Simulation summary

NH₂/NH-terminated β-Si₃N₄(101̄0) (4.5 NH₂/nm², 4.5 NH/nm²), etch step (*N)3Si(NH2) + HF(g) + HF(g) → (*N)3SiF + HF(g) + NH3(g) (HF replacing NH2, with a second HF as the proton's relay), 1.32 nm² cell; r2SCAN+rVV10 (remark: a proton is already shared or passed in the adsorbed state); ΔZPE for co-adsorption of both molecules prior to reaction: 0.18 eV
chlorinated rutile TiO2(110), with 2.6 terminal Cl and 2.6 bridging Cl per nm², etch step *TiCl2 + *O + HF(g) + HF(g) → *TiCl2-F + *O-H + HF(g), where F is shared with Ti (HF splitting its H-F bond over TiCl2 and O, with a second HF as the proton's relay), at a site where one Ti atom starts bonded to O at 1.83, O at 1.84, O at 1.96, O at 2.01, Cl at 2.47, Cl at 2.50 Å, 1.15 nm² cell; r2SCAN+rVV10 (remark: includes the strain of a crowded layer; sensitive to the slab's thickness); ΔZPE for co-adsorbing both reactant molecules prior to reaction: 0.11 eV
OH/H₂O-terminated GaN(0001) (3:1 ratio, one ligand on every top Ga), etch step *Ga + *OH + HF(g) + HF(g) → *Ga-F + HF(g) + H2O(g) (HF turning OH into H2O, with a second HF as the proton's relay), 1.05 nm² cell; r2SCAN+rVV10 (remark: other bonds change too; the polar slab has an unscreened field; the surface is metastable, as it has a lower form); ΔZPE for co-adsorbing both reactant molecules prior to reaction: 0.19 eV
OH-terminated α-cristobalite SiO₂(101) with 4.9 OH nm⁻² as single silanols, reaction O-H* + Si2Cl6 + NH3 → O-Si(SiCl3)Cl2* + NH3·HCl (first ligand exchange; SiCl3 = trichlorosilyl), 1.63 nm² cell; r2SCAN+rVV10; zero-point correction to the co-adsorption energy of both molecules before reaction: 0.10 eV